First-principles data

Mn3NiCuO8 [R3m, No. 160] was studied in r2SCAN+U, where its max. atomic moment equals 2.65 μB, its saturation magnetic polarisation Js equals 0.00 T, its abs((N_↑ − N_↓)/(N_↑ + N_↓)) at EF equals 0.0 % and its FM stabilisation energy against the most favourable competing order equals -14 meV per magnetic atom. NaMn2O4H [P2_1/m, No. 11] was studied in r2SCAN+U+rVV10, where its max. atomic moment equals 3.31 μB, its saturation magnetic polarisation Js equals 0.00 T and its FM stabilisation energy against the most favourable competing order equals -41 meV per magnetic atom. Within r2SCAN, CrNiRh [Imm2] is found to have a max. atomic moment of 2.50 μB, a saturation magnetic polarisation Js of 0.00 T, an abs((N_↑ − N_↓)/(N_↑ + N_↓)) at EF of 0.0 % and a FM stabilisation energy against the most favourable competing order of -188 meV per magnetic atom. V3MgO6 [R3, No. 146] was studied in r2SCAN+rVV10, where its max. atomic moment equals 1.35 μB, its saturation magnetic polarisation Js equals 0.59 T and its FM stabilisation energy against the most favourable competing order equals 24.4 meV per magnetic atom.